First-principles data

Formula; Case; Theory; Remark; Electron affinity [eV]
SbAsN2; sheet; LAK; -; 2.75
GeSb2Te4; sheet; LDA; -; 4.38
calcium bromide (CaBr2); free-standing 2D crystal, at the lattice parameters of PbBr2; PBE; -; 2.53
SnSb2Te4; sheet, +1.5% uniaxial strain in its plane, at right angles to a shortest lattice vector; LDA; -; 4.62
gold(I) bromide (AuBr); free-standing 2D crystal; PBE0@PBE; -; 2.67
CuI; sheet, +3% uniaxial strain in its plane, at right angles to a shortest lattice vector; PBE; -; 2.74
tungsten disulfide (WS2); free-standing 2D crystal, -0.75% in-plane biaxial strain; HSE06; -; 3.66
ordered SnSe0.5Te0.5; free-standing 2D crystal; MS2; -; 3.67
ordered InSe0.75S0.25; free-standing 2D crystal, +0.8% in-plane biaxial strain; PBE; doubtful; 4.62
Mo2SSe3; sheet, +1.5% biaxial strain in its plane; HSE06@PBE; doubtful; 3.46
Sn3Ge5S4Se4; free-standing 2D crystal, +1% in-plane biaxial strain; LDA; doubtful; 4.15
Ga4Te2SeS; free-standing 2D crystal, +1.2% in-plane biaxial strain; SCAN; doubtful; 3.89